Computed values

SiO2 on Si(001), Si atom (bonded to 1 H at 1.48 Å and 3 Si at 2.33 to 2.34 Å; bonded to the added H; 1.9 Å into the Si from the interface) at P on Si's site with added H (charge 0; 3.2 Å into the Si from the interface) in a stack; HSE06 ΔSCF (remark: atoms' shifts narrowly missed their lab check; one small model of the interface; the frozen core made Si's shifts 12% too large in test molecules); Si 2p XPS chemical shift from the mean binding energy inside the defect-free silicon: -0.18 eV
4H-SiC/SiO<sub>2</sub> heterostructure formed on the polar faces, Si atom (bonded to 4 C at 1.79 to 1.90 Å; bonded to the added C; 5.8 Å into the 4H-SiC from the interface at the Si face (0001) of 4H-SiC) at interstitial C (charge 0; spin moment 2 μB; 6.8 Å into the 4H-SiC from the interface at the Si face (0001) of 4H-SiC) in a stack; r²SCAN ΔSCF on HSE06 geometries (remark: atoms' shifts narrowly missed their lab check; one small model of the interface; the mean of any spin-split line; the frozen core made Si's shifts 12% too large in test molecules); ΔBE(Si 2p) vs. the interior average of defect-free 4H-SiC: -0.27 eV